{"compound": "(0 1 0)-oriented Cs2AgVS4 surface", "space_group": "Fddd", "system": "7.0 Å thick", "method": "DFT (LDA)", "valence band maximum below the vacuum level [eV]": 4.4}
{"compound": "(11-20)-oriented ordered Cd0.2Zn0.8S0.4Te0.6 surface", "space_group": "R3m", "system": "4.2 Å thick", "method": "HISS+SOC", "valence band maximum below the vacuum level [eV]": 6.4}
{"compound": "LiZnCl3", "space_group": "Cmc21", "system": "atomically thin sheet, layer number N = 1", "method": "HSE06+D3(BJ)", "valence band maximum below the vacuum level [eV]": 8.8}
{"compound": "NiSe2", "system": "atomically thin sheet", "method": "hybrid DFT (HSE06)", "valence band maximum below the vacuum level [eV]": 5.2}
{"compound": "HfNAt", "space_group": "Pmmn", "system": "atomically thin sheet, layer number N = 1", "method": "rVV10", "valence band maximum below the vacuum level [eV]": 5.2}
{"compound": "(1 0 0)-oriented BeZn2Te3 surface", "space_group": "Imm2", "system": "6.3 Å thick", "method": "hybrid DFT (HSE06)", "valence band maximum below the vacuum level [eV]": 5.8}
{"compound": "(0 0 1)-oriented BaBiBO4 surface", "space_group": "C2/m", "system": "12.8 Å thick", "method": "DFT (r2SCAN)", "valence band maximum below the vacuum level [eV]": 5.6}
{"compound": "VSn2PtS8", "space_group": "Cm", "system": "atomically thin sheet, 2L", "method": "r2SCAN+D3(BJ)", "valence band maximum below the vacuum level [eV]": 6.3}
{"compound": "(1 0 0)-oriented NaAgF2 surface", "space_group": "R-3m", "system": "13.6 Å thick", "method": "DFT (r2SCAN)", "valence band maximum below the vacuum level [eV]": 6.0}
{"compound": "(0 0 1)-oriented BeP2 surface", "space_group": "P41212", "system": "8.5 Å thick", "method": "hybrid DFT (HSE06)", "valence band maximum below the vacuum level [eV]": 5.9}
{"compound": "ordered MoS1.5Te0.5", "system": "vanadium-for-Mo substitution (next to 4 S and 2 Te) in a sheet, on 1 of 12 sublattice sites", "method": "hybrid DFT (HSE06)", "remark": "doubtful", "valence band maximum below the vacuum level [eV]": 6.3}
{"compound": "(1 0 0)-oriented ScBiS3 surface", "space_group": "P21/m", "system": "18.3 Å thick", "method": "HISS+SOC", "valence band maximum below the vacuum level [eV]": 7.6}